B2 NiGa (Pm-3m) by GGA-PBE -> compression modulus 152 GPa